harmonic transition-state theory on RPBE//rev-vdW-DF2 gives the reaction ring-C5* → CCCCC* on Rh(211) (ring-C5: a ring of bare carbon atoms) a log10 k_b(300 °C) in s⁻¹, backward reaction of -2.5.
harmonic transition-state theory on r²SCAN+rVV10//rev-vdW-DF2 gives Mo(HF)NF₅* dissociation to MoNF₅* + HF* on β-Mo₂N(001) (Mo/N termination) (remark: the same calculation in rev-vdW-DF2 missed its lab check on barriers; may include the slab's own magnetism; no saddle, as the path falls straight to the products; a reactant or product has no intact minimum) a log10 of the reverse rate constant in s⁻¹ at 300 °C, per site at unit coverages of 9.8.
harmonic transition-state theory on rev-vdW-DF2 gives the reaction H₂* + Cl* → HCl* + H* on Ru(0001) precovered with 6.9 Cl per nm² (slab area 1.02 × 10⁻¹⁴ cm² per cell) (remark: this method missed its lab check on clean surfaces' barriers; an adsorbed state may be short-lived) a log10 of the reverse rate constant in s⁻¹ at 300 °C, per site at unit coverages of 4.7.
harmonic transition-state theory on rev-vdW-DF2 predicts that the reaction MoO₂F₂* + B* → MoO₂F* + BF* on the Mo(110) surface (remark: this method missed its lab check on barriers; the barrier may be too low, as DFT didn't follow the whole path) has a log10 of the reverse rate constant in s⁻¹ at 300 °C, per site at unit coverages of 2.4.
harmonic transition-state theory on optB88-vdW//rev-vdW-DF2 gives the reaction SiHOH* → OH* + SiH* on Si-terminated tetragonal WSi2(112) (remark: the same calculation in rev-vdW-DF2 missed its lab check on barriers; a lower minimum than the products' lies just after the saddle) a log10 of the reverse rate constant in s⁻¹ at 300 °C, per site at unit coverages of 6.4.
harmonic transition-state theory on optB88-vdW//rev-vdW-DF2 gives the elementary step SiClOH* + * → SiOH* + Cl* on tetragonal MoSi₂(112) with Si termination (remark: the same calculation in rev-vdW-DF2 missed its lab check on barriers; the surface itself rearranges; a lower minimum than the products' lies just after the saddle) a log10 of the reverse rate constant in s⁻¹ at 300 °C, per site at unit coverages of 8.6.
harmonic transition-state theory on RPBE//rev-vdW-DF2 gives Si₃H₈* → SiH₃SiHSiH₃* + H* on the Si-terminated C54-TiSi₂(111) surface (remark: it probably has a faster way to split) a log10 of the reverse rate constant in s⁻¹ at 300 °C, per site at unit coverages of 8.0 and a base-10 logarithm of the reactive sticking coefficient at 300 °C of -8.9.
harmonic transition-state theory on r²SCAN+rVV10//rev-vdW-DF2 gives the formation of 2 O* from surface-bound O₂ on the (111) facet of Ir with an adlayer of 3.1 acetylacetonate ligands per nm² (1.61 nm² cell, acac: acetylacetonate) (remark: the same calculation in rev-vdW-DF2 missed its lab check on clean surfaces' barriers; the layer rearranges into a lower form than its reference; the layer has a lower arrangement that the search missed; the barrier may be far too high, as the path may not begin at the reactant's lowest pose; counts from the reactant's rearranged layer; the top may be too high, as its layer is in a higher form than the reactant's; the search may have missed a lower arrangement of the layer) a log10 of the reverse rate constant in s⁻¹ at 300 °C, per site at unit coverages of -11.1.